- (10-10) surface of AlN with one OH group bound to each outermost aluminum atom and one hydrogen atom to each outermost nitrogen atom, C atom (bonded to 3 H and Ga; one of 3 alike) of intact adsorbed GaMe3, adsorbed at an areal density of 1.08/nm²: HSE06 ΔSCF on r²SCAN+rVV10 geometries (remark: not checked against measurements; the surface is metastable, as it has a lower form) core-level C 1s binding-energy shift (relative to C bonded to 3 H and Ga in gaseous GaMe3) -1.66 eV
- (101) surface of α-cristobalite SiO2 with a single-silanol density of 4.9 nm⁻², C atom (in C4H11N2, which has no bond to the surface; bonded to 3 H and N; one of 2 alike) of reacted N,N'-dimethylacetamidine (turned into C4H11N2 (with H from the slab, with no bond to the surface)), adsorbed at an areal density of 0.61/nm²: r²SCAN ΔSCF on r²SCAN+rVV10 geometries (remark: not checked against measurements; other products may be lower) core-level C 1s binding-energy shift (relative to C bonded to 3 H and N in gaseous HMe-amd, a mean over 2 such atoms) 0.90 eV, initial-state part of the C 1s shift (relative to C bonded to 3 H and N in gaseous HMe-amd, a mean over 2 such atoms) 1.62 eV, final-state (screening) part of the C 1s shift (relative to C bonded to 3 H and N in gaseous HMe-amd, a mean over 2 such atoms) -0.72 eV
- hydroxylated (0001) surface of α-Al2O3 with a bridging OH density of 15.3 nm⁻², C atom (in C10H24N3W; bonded to 3 H and N; one of 2 alike) of the adsorbed product of the step O-H* + W(NtBu)2(NMe2)2 → O-W(NtBu)2(NMe2)* + HNMe2, adsorbed at an areal density of 0.73/nm²: PBEsol ΔSCF on r²SCAN+rVV10 geometries (remark: not checked against measurements; the product may have lower forms) core-level C 1s binding-energy shift (relative to C bonded to 3 H and N in gaseous W(NtBu)2(NMe2)2) -1.40 eV
- clean (0001) surface of cobalt, C atom (bonded to 3 H and C) of intact adsorbed BuOH, adsorbed at an areal density of 1.19/nm²: r²SCAN ΔSCF on r²SCAN+rVV10 geometries (remark: not checked against measurements; the hole is probably overscreened in this small cell) core-level C 1s binding-energy shift (relative to C bonded to 3 H and C in gaseous BuOH, after adding the adsorbate-free surface's work function) -0.66 eV, final-state (screening) part of the C 1s shift (relative to C bonded to 3 H and C in gaseous BuOH, after adding the adsorbate-free surface's work function) -1.85 eV
- 4H-SiC [P63mc], Ga on Si's site next to interstitial H, 4H polytype, charge 0, on the Si site with 4 C at 1.89 to 1.90 Å, atom: C with 3 Si at 1.85 to 1.86 Å and 1 Ga at 1.92 Å, 1.9 Å from the defect: r²SCAN ΔSCF (remark: such values missed their lab check) core-level C 1s binding-energy shift (relative to the same site in the perfect crystal) -0.29 eV, core-level C 1s binding-energy shift (relative to the mean over C's sites in the perfect crystal) -0.27 eV, initial-state part of the C 1s shift (relative to the same site in the perfect crystal) -0.24 eV, final-state (screening) part of the C 1s shift (relative to the same site in the perfect crystal) -0.05 eV
- hydroxylated monoclinic HfO2 (-111) facet with 2.3 terminal OH and 2.3 μ-OH groups per nm², C atom (in C8H10O2Ru; bonded to 3 C and Ru; one of 2 alike) of the adsorbed product of the step Ru(dmbd)(CO)3 → Ru(dmbd)(CO)2* + CO (dmbd = 2,3-dimethylbutadiene), adsorbed at an areal density of 0.76/nm²: HSE06 ΔSCF on r²SCAN+rVV10 geometries (remark: not checked against measurements; the product may have lower forms) core-level C 1s binding-energy shift (relative to C bonded to 3 C and Ru in gaseous Ru(dmbd)(CO)3) -1.08 eV
- bare W(110), C atom (in CH3N; bonded to 3 H and N) of the adsorbed product of the step NMe2* → NMe* + CH3* (earlier: NMe2 is adsorbed alone), coverage 0.88 per nm²: PBEsol ΔSCF on r²SCAN+rVV10 geometries (remark: not checked against measurements; the product may have lower forms) core-level C 1s binding-energy shift (relative to C bonded to 3 H and N in gaseous HNMe2, after adding the adsorbate-free surface's work function) -1.30 eV
- β-Si3N4(0001) with 6.0 OH and 6.0 NH per nm², C atom (in C8H25N4Zr; bonded to 3 H and N; one of 8 alike) of reacted Zr(NMe2)4 (turned into C8H25N4Zr (with H from the slab, on O)), coverage 0.67 per nm²: HSE06 ΔSCF on r²SCAN+rVV10 geometries (remark: not checked against measurements; the surface is metastable, as it has a lower form; other products may be lower) core-level C 1s binding-energy shift (relative to C bonded to 3 H and N in gaseous Zr(NMe2)4, a mean over 8 such atoms) 0.13 eV
- (3OH + H2O)/GaN(0001) with one adsorbate on each top-layer Ga, C atom (in C5HF6O2, which has no bond to the surface; bonded to 3 F and C; one of 2 alike) of reacted hexafluoroacetylacetone (enol) (split into C5HF6O2 (with no bond to the surface) and H (on O)), adsorbed at an areal density of 0.95/nm²: r²SCAN ΔSCF on r²SCAN+rVV10 geometries (remark: not checked against measurements; the slab has an unscreened polarization field; the surface is metastable, as it has a lower form; other products may be lower) core-level C 1s binding-energy shift (relative to C bonded to 3 F and C in gaseous Hhfac, a mean over 2 such atoms) -1.91 eV, initial-state part of the C 1s shift (relative to C bonded to 3 F and C in gaseous Hhfac, a mean over 2 such atoms) -0.88 eV, final-state (screening) part of the C 1s shift (relative to C bonded to 3 F and C in gaseous Hhfac, a mean over 2 such atoms) -1.03 eV
- hydroxylated monoclinic ZrO2(-111), with 4.5 bridging OH per nm², C atom (bonded to 3 H and C) of intact adsorbed butanal, coverage 0.75 per nm²: HSE06 ΔSCF on r²SCAN+rVV10 geometries (remark: not checked against measurements; a bond of the surface opens) core-level C 1s binding-energy shift (relative to C bonded to 3 H and C in gaseous butanal) -0.83 eV
- clean (0001) surface of ruthenium, C atom (in C6H18HfN3; bonded to 3 H and N; C-N 1.45 Å; one of 5 alike) of the adsorbed product of the step Hf(NMe2)4 → Hf(NMe2)3* + NMe2*, adsorbed at an areal density of 0.99/nm²: PBEsol ΔSCF on r²SCAN+rVV10 geometries (remark: not checked against measurements; the product may have lower forms; the hole is probably overscreened in this small cell; a charge-transfer final state, so the main line may lie higher) core-level C 1s binding-energy shift (relative to C bonded to 3 H and N in gaseous Hf(NMe2)4, a mean over 8 such atoms, after adding the adsorbate-free surface's work function) 0.56 eV
- 2×1-reconstructed Si(100) slab with both atoms of every dimer singly Cl-terminated, C atom (in C6H18AlN3; bonded to 3 H and N; C-N 1.49 Å; one of 2 alike) of reacted Al(NMe2)3 (turned into C6H18AlClN3 (with Cl from the slab, on Si)), adsorbed at an areal density of 0.85/nm²: r²SCAN ΔSCF on r²SCAN+rVV10 geometries (remark: not checked against measurements; other products may be lower) core-level C 1s binding-energy shift (relative to C bonded to 3 H and N in gaseous Al(NMe2)3) -0.54 eV, initial-state part of the C 1s shift (relative to C bonded to 3 H and N in gaseous Al(NMe2)3) 1.34 eV, final-state (screening) part of the C 1s shift (relative to C bonded to 3 H and N in gaseous Al(NMe2)3) -1.88 eV
- O-covered Mo(110) (0.50 ML, threefold sites, 2×1), C atom (in C3H7O; bonded to 3 H and C; one of 2 alike) of reacted Ti(OiPr)4 (split into C9H21O3Ti (on Mo and O) and C3H7O (on Mo)), adsorbed at an areal density of 0.55/nm²: r²SCAN ΔSCF on r²SCAN+rVV10 geometries (remark: not checked against measurements; other products may be lower) core-level C 1s binding-energy shift (relative to C bonded to 3 H and C in gaseous Ti(OiPr)4, after adding the adsorbate-free surface's work function) -0.30 eV, initial-state part of the C 1s shift (relative to C bonded to 3 H and C in gaseous Ti(OiPr)4, after adding the adsorbate-free surface's work function) 1.32 eV, final-state (screening) part of the C 1s shift (relative to C bonded to 3 H and C in gaseous Ti(OiPr)4, after adding the adsorbate-free surface's work function) -1.62 eV
- hydroxylated anatase TiO2(001) slab with 4.7 terminally bound OH per nm² of surface, C atom (in C4H8O; bonded to H, O and C, and to O of the surface) of reacted butanal (turned into C4H9O2 (with OH from the slab, on Ti)), adsorbed at an areal density of 0.78/nm²: PBEsol ΔSCF on r²SCAN+rVV10 geometries (remark: not checked against measurements; the real surface's full reconstruction is left out; other products may be lower) core-level C 1s binding-energy shift (relative to C bonded to H, O and C in gaseous butanal) -0.39 eV
- bare Pd(111), C atom (bonded to H, 2 C and Ru, and to Pd of the surface) of intact adsorbed Ru(EtCp)2, coverage 0.95 per nm²: PBEsol ΔSCF on r²SCAN+rVV10 geometries (remark: not checked against measurements; partly dissociated, with a bond stretched by over 18%) core-level C 1s binding-energy shift (relative to C bonded to H, 2 C and Ru in gaseous Ru(EtCp)2, 1.43, 1.43 and 2.18 Å from its heavy neighbours, after adding the adsorbate-free surface's work function) -0.08 eV
- SiO2 on 4H-SiC(1-100), C atom (bonded to 4 Si at 1.80 to 1.91 Å; 1.8 Å from the defect's centre; 0.3 Å into the 4H-SiC from the interface) at a Si dangling bond (backed by three C) (charge +1; 0.6 Å into the 4H-SiC from the interface) in a stack: PBEsol ΔSCF on HSE06 geometries (remark: atoms' shifts narrowly missed their lab check; one small model of the interface) core-level C 1s binding-energy shift (relative to the same atom without the defect) 0.95 eV, initial-state part of the C 1s shift (relative to the same atom without the defect) 1.07 eV, final-state (screening) part of the C 1s shift (relative to the same atom without the defect) -0.12 eV